DFT results

According to PBEsol, the (0 0 1) Ba2TaN3 surface (C2/c) (t_film = 6.6 Å) has a surface energy σ of 0.71 J/m².
According to HSE06, Pb substituting for In in AgInTe2 (Pna21) (1 in 8) (remark: doubtful: it includes the strain energy of another functional's geometry) has a ΔE_sub of 1.18 eV.
At the PBEsol level, ullmannite-type IrBiS shows a bulk modulus B of 146 GPa.
At the r2SCAN level, the (11-20) Rb2NaMnH6 surface (P-3m1) (t_film = 11.9 Å) shows a CBM depth below vacuum of 1.67 eV.
According to rev-vdW-DF2, a thin (110)-oriented layer of CaNbRh2 (about 9 Å thick, orientation given in the ordered crystal's axes, with strontium in place of the outermost calcium) has a work function of 3.25 eV.
According to r2SCAN+rVV10, the (11-20) MgZr2N surface (R3m) (t_film = 9.8 Å) has a surface energy σ of 1.85 J/m².
According to MS-PBEl, F substituting for O (site 1 of 3) in keatite (SiO2) (P43212) (1 in 24) has a net magnetic moment of the simulation cell (spin only) of 1 Bohr magnetons.
According to r2SCAN, arsenic substituting for magnesium in bridgmanite (MgSiO3) (Pnma) (1 of 8 replaced) has a net magnetic moment of the simulation cell (spin only) of 1 Bohr magnetons and a maximum atom-resolved spin moment of 0.290 Bohr magnetons.
According to PBEsol, gold substituting for cadmium in CdSiP2 (I-42d) (1 of 10 replaced) has a ΔE_sub of 0.76 eV.
At the LDA level, chlorine substituting for phosphorus (next to 6 Cr and 3 Nb) in NbCrP (P31m) (1 of 9 replaced) shows a density of electronic states g(E) within roughly 0.4 eV on either side of the Fermi level of 0.861 states/eV per atom, a net magnetic moment of the simulation cell (spin only) of 0.003 Bohr magnetons and a maximum atom-resolved spin moment of 0.001 Bohr magnetons.
At the PET-OMat-S (machine-learned potential) level, a neutral manganese-on-tellurium antisite (next to 2 Mn and 1 Ti) in a sheet of Ti2MnTe6 (27-site supercell, all Δμ = 0 relative to the elemental phases) (remark: doubtful: a label or description may not fit the structure that was computed) shows an E_form of 2.05 eV.
At the r2SCAN level, K substituting for Ba in BaSr (P63/mmc) (1 in 18) shows a density of electronic states g(E) within roughly 0.4 eV on either side of the Fermi level of 1.462 states/eV per atom.
According to PBEsol+DMFT, the (001) surface of CrSbSe (P213) (6.3 Å film) has a largest paramagnetic-state d-shell local moment at long times of 3.650 Bohr magnetons and a largest instantaneous d-shell moment m_inst of 3.848 Bohr magnetons.
At the r2SCAN level, the (11-20) Mo4C3 surface (R3m) (t_film = 4.5 Å) shows a density of electronic states g(E) within roughly 0.2 eV on either side of the Fermi level of 0.490 states/eV per atom.
At the HSE06 level, a (001) film of ScZr2Fe (about 8 Å thick (on the ordered crystal's own axes)) shows a density of electronic states g(E) within roughly 0.2 eV on either side of the Fermi level of 0.898 states/eV per atom.
According to HSE06, the (0 1 0) Sr2SnO2S2 surface (C2/m) (t_film = 3.8 Å) has a surface energy σ of 0.48 J/m².